Calculated properties

* Ti₂HfSiS₈ (space group Pmmm, no. 47), superlattice with a 1 + 1 repeat: LAK average DOS within approximately ±0.4 eV of the Fermi level 0.110 states/eV per atom
* ZrBr4 (space group P2/c): DFT-LDA (remark: doubtful) effective mass of electrons 2.34 m_e
* InAl3P4 (space group Amm2): PBE0 calculated electronic band gap 2.83 eV
* HfZrN (space group Cmmm, no. 65), superlattice with a 1 + 1 repeat: DFT (PBEsol) average DOS within approximately ±0.4 eV of the Fermi level 0.462 states/eV per atom
* SbBiSeTe2, sheet, two layers, parallel, Te over Te: HSE06 hybrid DFT (remark: doubtful) VBM depth below vacuum 5.13 eV
* Hf₂S₂TeSe (space group Cm, no. 8), superlattice with a 1 + 1 repeat: r2SCAN+rVV10 (remark: doubtful: it includes the strain energy of another functional's geometry) ΔHf -1.56 eV atom⁻¹
* LiAg (space group R-3m, no. 166), superlattice with a 1 + 1 repeat: DFT-LDA average DOS within approximately ±0.4 eV of the Fermi level 0.324 states/eV per atom, polarization-averaged intraband plasma energy 7.744 eV, Drude ħω_p (ab-plane component) 8.278 eV, c-axis Drude plasma frequency 6.547 eV, directionally averaged resistivity–mean free path product 8.848 10⁻¹⁶ Ω m², (ρλ)_ab 7.986 10⁻¹⁶ Ω m²
* CsRbSn₂Br₆ (space group P4/mmm, no. 123), superlattice with a 1 + 1 repeat: r2SCAN meta-GGA hole conductivity effective mass (directional harmonic mean) 0.072 m_e
* ZrNbCN (space group P4mm, no. 99), superlattice with a 4 + 4 repeat: DFT (PBE) average DOS within approximately ±0.4 eV of the Fermi level 0.351 states/eV per atom
* GeSi2 (space group I41/amd): PBE0 calculated electronic band gap 1.75 eV
* CrFeN₂ (space group P3m1, no. 156): r2SCAN meta-GGA magnetization M 1.44 μ_B/atom
* NaLiAl₂S₄ (space group P3m1, no. 156), superlattice with a 2 + 2 repeat: SevenNet-l3i5 (machine-learned potential) volume 22.3 Å3/atom
* Ga3PAsSb (space group Cm): DFT (PBEsol) ΔHf -0.25 eV atom⁻¹
* zirconium disulfide (ZrS₂), atomically thin sheet: rSCAN VBM depth below vacuum 6.77 eV
* zinc-blende gallium antimonide (space group F-43m, no. 216): PET-OMAD-S (machine-learned potential) volume 28.5 Å3/atom
* Sn2SiGe (space group P2/c), 2 + 2 superlattice: PET-OMAD-S (machine-learned potential) θD^el 213.3 K
* fluorite-type nickel disilicide: rSCAN average DOS within approximately ±0.4 eV of the Fermi level 0.267 states/eV per atom
* CoPtCu₂ (space group P4mm, no. 99): EAM (force field) bulk modulus K 150 GPa
* ZnHgSTe (space group P3m1, no. 156): DFT-LDA calculated electronic band gap 0.00 eV
* Sr₂TiSnO₆ (space group P4/mmm, no. 123): PBEsol+U (remark: doubtful) hole conductivity effective mass (directional harmonic mean) 1.058 m_e
* ordered In₀.₅Ga₀.₅Sb (space group P3m1, no. 156), superlattice with a 3 + 3 repeat: AM05 (remark: doubtful: it includes the strain energy of another functional's geometry) ΔHf -0.10 eV atom⁻¹
* PtNiGe2 (space group Pmc21): DFT-LDA ΔHf -0.38 eV atom⁻¹
* ditantalum nitride (Ta₂N) (space group R-3m, no. 166): r2SCAN+rVV10 ΔHf -0.90 eV atom⁻¹ [lab value: Ta2N (phase not stated): formation enthalpy = -65.2 kcal/mol (298 K)]
* niobium disulfide (NbS₂), atomically thin sheet, parallel bilayer, S-on-S stacking: DFT-LDA average DOS within approximately ±0.2 eV of the Fermi level 0.823 states/eV per atom, adhesion energy between the two layers 0.163 J/m2